Within r²SCAN+rVV10, a free-standing (010) film of 6 cation layers cut from polar orthorhombic (Pca21) ZrO2 (polar axis c, with 2 × (O replaced by NH) on each face per 27 Å² cell) (remark: not checked against measurements) is found to have a surface stress along the cell's 5.08 Å edge (positive if tensile) of -5.41 N/m, a surface stress perpendicular to the cell's 5.08 Å edge (positive if tensile) of -0.68 N/m and a magnitude of the shear surface stress along the cell's 5.08 Å edge of 0.00 N/m.